DFT results

compound, space group, lab value, theory, result
Cs2Ce2Se5, Cmce, -, r2SCAN+rVV10, hole effective mass along the c axis 1.3 m0; mh* along b 1.3 m0
CoAlTeO6, C2/c, -, r2SCAN+U, hole eff. mass (3° from c) 2.0 m0; mh* along b 5.6 m0; mh at 3° to the (100) plane normal 7.7 m0
ordered SnTe0.5S0.5, Pmc2_1, -, r2SCAN+rVV10, a-axis hole effective mass 0.12 m0; mh* along b 0.32 m0; hole effective mass along the c axis 0.54 m0
C20H20N4O18Tb2, P-1, -, r2SCAN+rVV10, hole eff. mass (9° from c) 8.5 m0; mh at 12° to the (100) plane normal 27 m0
UV3O10, P-1, -, r2SCAN+U, hole effective mass along a direction 15° from [1−1−1] 11 m0; hole effective mass along a direction 21° from [01−1] 15 m0
Sb2Te3, C2/m, "Sb2Te3 (R-3m): hole mass 0.14 m_e (in the basal plane, lower valence band, cyclotron mass, B parallel to c)", r2SCAN+rVV10, hole mass 38° off the ab-plane normal 0.12 m0; mh* along b 0.13 m0; effective mass of holes at 38° to the a-axis 1.1 m0
NdGdZn2As2O2, P4mm, -, r2SCAN meta-GGA, basal-plane hole effective mass 0.30 m0; hole effective mass along the c axis 2.0 m0
PbCu4(SeO3)4Br2, C2/c, -, r2SCAN meta-GGA, a-axis hole effective mass 12 m0; mh* along b 48 m0
FrHS2O6F2, C2/c, -, r2SCAN meta-GGA, hole effective mass along the c axis 6.3 m0; hole effective mass perpendicular to the bc plane 15 m0
CuNO3, R-3c, -, r2SCAN meta-GGA, basal-plane hole effective mass 2.5 m0; hole effective mass along the c axis 3.4 m0
Rb2Pu3ZrO12, Cm, -, r2SCAN meta-GGA, hole eff. mass (2° from c) 3.6 m0; mh at 2° to the (100) plane normal 19 m0; mh* along b 29 m0
RaCa4Te5, C2/m, -, r2SCAN+rVV10, hole effective mass mh* normal to the (001) plane 0.61 m0; a-axis hole effective mass 0.69 m0; mh* along b 0.73 m0